Formula & Space group & Case & Method & Remark & Result \\
\hline
monoclinic NiO4W & - & nickel diffusion via vacancies, ion charge: 2, path: the easiest & r2SCAN+U on a learned potential's paths & - & E_mig 1.91 eV \\
rhombohedral As2BiSb & R3m & - & r2SCAN+rVV10 & - & energy per unit area required to peel a layer from the bulk 31.2 meV/Å²; exfoliation energy 109 meV atom⁻¹; exfoliation energy from a more stable stacking 36.4 meV/Å²; vacuum potential jump across the isolated layer 1.17 eV \\
CaLaNi2 & R3m & - & r2SCAN+rVV10 & - & distance between nearest nickel atoms 2.32 Å; dNN(La–Ni) 2.92 Å; dNN(Ca–Ni) 3.02 Å \\
Ca2PdAuAl4 & Amm2 & (010) surface, ending in Ca2PdAuAl4 over Ca2PdAuAl4 & r2SCAN meta-GGA & - & mean of the two principal surface stresses (tension positive) 1.6 N/m \\
hexagonal CaNi5 & P6/mmm & (10-10)-oriented surface, terminated by CaNi over Ni & r2SCAN meta-GGA & - & E_vac − EF 3.24 eV \\
CsSmSiS4 & P212121 & Sm vacancy & r2SCAN+rVV10 with HSE06 band edges & further charges may be stable & number of unpaired electrons outside 4f shells in charge state +2 1; number of unpaired electrons outside 4f shells in charge state +1 0.00; number of unpaired electrons outside 4f shells in charge state -1 0.00; number of unpaired electrons outside 4f shells in charge state -3 0.00 \\
orthorhombic Ba3Sn5 & Cmcm & (111)-oriented surface, terminated by Ba over Ba and Sn & r2SCAN meta-GGA & - & E_vac − EF 2.39 eV \\
tetragonal Ni3Pt4Ta & I4/mmm & (001)-oriented surface, terminated by 2 Pt over TaNi & r2SCAN meta-GGA & - & E_vac − EF 4.85 eV \\
monoclinic CeKS4Si & P2_1/m & (011)-oriented surface, terminated by KS over S & r2SCAN+rVV10 & - & surface energy σ 0.35 J/m^2 \\
orthorhombic antiperovskite Ca3OSi & Pnma & (010)-oriented surface, terminated by a half layer of Ca over CaSi, from the bulk band edges & HSE06 hybrid DFT & The ionisation energy lies outside the usual range, so it may be wrong & CBM depth below vacuum 1.45 eV \\
monoclinic AsGePZn & Cc & substitutional europium on the zinc site, in the growth that favours it most & r2SCAN with HSE06 band edges & further charges may be stable & defect formation energy E^f for a mid-gap Fermi level 2.48 eV \\
Y3Pd20P6 & Fm-3m & (110) surface, ending in Pd over Pd2P2, 4 Pd and Y3Pd6P2 & r2SCAN meta-GGA & - & mean of the two principal surface stresses (tension positive) 1.7 N/m \\